Nb2FeS6 [No. 193] | r²SCAN+rVV10 | magnetic moment per atom: 0.00 μB/atom
Co2Th3Si7 [No. 65] | r2SCAN | magnetic moment per atom: 0.00 μB/atom
perovskite calcium hafnate | HSE06 | magnetic moment per atom: 0.00 μB/atom
Cd2Mn2RbP3 [No. 160] | r²SCAN+rVV10 | magnetic moment per atom: 0.00 μB/atom
Cu2CeGe2 [No. 139] | PBE | magnetic moment per atom: 0.00 μB/atom
Ac2O2CN2 [No. 64] | PBE | magnetic moment per atom: 0.00 μB/atom
VAgK2S4 [No. 121] | r²SCAN+rVV10 | magnetic moment per atom: 0.00 μB/atom
Lu2BaSe4 [No. 10] | HSEsol | magnetic moment per atom: 0.00 μB/atom
MnAcSi [No. 194] | r2SCAN | magnetic moment per atom: 0.00 μB/atom
CoSrS2 [No. 63] | r²SCAN+rVV10 | magnetic moment per atom: 0.00 μB/atom
AuRbSe [No. 51] | r²SCAN+rVV10 | magnetic moment per atom: 0.00 μB/atom
CrGd3O6 [No. 148] | r²SCAN+U | magnetic moment per atom: 0.00 μB/atom